Calculated properties

FeHI (P6$_3$/mmc, #194) was studied in SevenNet-0 (machine-learned potential) (remark: not the ground state; doubtful: it relaxed to a cell whose proportions differ from the given one's by over 8%), where its E$_f$ equals 0.20 eV atom⁻¹. Within DFT-PBE, Pb2TiSnO6 (P4/mmm) is found to have an E$_f$ of -1.82 eV atom⁻¹.